Computed values

formula	space group	functional	remark	enthalpy of formation [eV/atom]
Heusler Co₂FeIn	Fm3̄m	DFT (r2SCAN)	-	0.0
ordered Mg₀.₇₅Hg₀.₂₅S	Cmmm	SCAN	doubtful: it includes the strain energy of another functional's geometry	-1.2
ordered Mg₀.₂₅Cd₀.₇₅S	I4̄2m	r²SCAN+rVV10+SOC	-	-1.1
Cu₂I₄Zn	P4̄2m	DFT-LDA	-	-0.6
PtRh	R3̄m	DFT (PBEsol)	-	0.0
ordered Cu₂ZrSe₂.₅S₀.₅	Cm	hybrid DFT (HSE06)	-	-0.9
Al6P2As3Sb	P3m1	DFT (PBEsol)	-	-0.4
CuHfY	P4/nmm	DFT-LDA	doubtful: it includes the strain energy of another functional's geometry	-0.1
AlBaCdPt₂	I4̄m2	OFR2	-	-0.7
AgInMg₂Se₄	Cm	r²SCAN+SOC	doubtful: it includes the strain energy of another functional's geometry	-1.0
HfP2	P6/mmm	DFT (PBEsol)	-	-0.3
Al₄NiPt₂Ru	Cmmm	hybrid DFT (HSE06)	doubtful: it includes the strain energy of another functional's geometry	-1.0
ordered Sr₁.₅Ca₀.₅HgGe	P4̄m2	DFT (r2SCAN)	-	-0.7
FeNbO₆Sr₂	Fm3̄m	DFT (PBEsol)	not the ground state	-2.6
Pd₂Te	P6₃/mmc	SOGGA	-	-0.2
AsMgSbZn₂	C2/m	AM05	doubtful: it includes the strain energy of another functional's geometry	-0.2
AgClCs₂	Cmcm	SCAN+rVV10	doubtful: it includes the strain energy of another functional's geometry	-1.1
Au₂Cu₃	R3̄m	DFT (r2SCAN)	-	0.1
O₄SiTi	I4̄	MACE-MPA-0 (machine-learned potential)	-	-3.0
CoCrO3	R-3	hybrid DFT (HSE06)	-	-1.8
CaIr₄Y	F4̄3m	TM	-	-0.6
N₆Nb₅Ta	P6̄2m	DFT (r2SCAN)	-	-1.3
In2Ga2P3Sb	Amm2	r²SCAN+SOC	-	-0.3
NaIBr2	P63/mmc	MACE-MPA-0 (machine-learned potential)	-	-1.0
Ag₆Al	C2/m	DFT-LDA	doubtful: it includes the strain energy of another functional's geometry	0.0
La3Zn2	I4/mmm	MACE-MPA-0 (machine-learned potential)	-	-0.3
Sr2LaTaO6	C2/m	WC	doubtful: it includes the strain energy of another functional's geometry	-3.1
NiSrZn₂	R3m	DFT-LDA	doubtful: it includes the strain energy of another functional's geometry	-0.2
Cu₅PZr	P4/mmm	vdW-DF3-opt2	-	0.1
ZrTa3Si2	Fmm2	PET-OMat-S (machine-learned potential)	-	-0.6
PdNiSi	P42/mmc	GAM	-	-0.4
Ga₃Ge₂O₁₄SbSr₃	P321	rVV10	doubtful: it includes the strain energy of another functional's geometry	-2.3